First-principles data

HSE06 hybrid DFT predicts that substitutional Cr on the Hf site in ordered Hf₀.₅Zr₀.₅O₂ (space group P2₁, #4) (ordered phase of the alloy) has a shortest Cr–O bond length, q = +2 of 1.58 Å, a Δr(Cr) from the lattice site, q = +2 of 0.25 Å, a shortest Cr–O bond length, q = +1 of 1.59 Å, a Δr(Cr) from the lattice site, q = +1 of 0.31 Å, a shortest Cr–O bond length, q = 0 of 1.78 Å and a Δr(Cr) from the lattice site, q = 0 of 0.26 Å.
DD-RSH-CAM predicts that substitutional Cr on the Ta site in B-Ta₂O₅ has a shortest Cr–O bond length, q = +1 of 1.54 Å, a Δr(Cr) from the lattice site, q = +1 of 0.12 Å, a shortest Cr–O bond length, q = 0 of 1.76 Å, a Δr(Cr) from the lattice site, q = 0 of 0.18 Å, a shortest Cr–O bond length, q = -1 of 1.88 Å and a Δr(Cr) from the lattice site, q = -1 of 0.16 Å.